First-principles data

According to BLYP, Ba2CaNi3Sn3Ge6 (Fmm2) (remark: doubtful: it includes the strain energy of another functional's geometry) has a formation energy referenced to the I4mm phases of BaNiSnGe$_{2}$ and CaNiSnGe$_{2}$ of 6.190 meV/atom.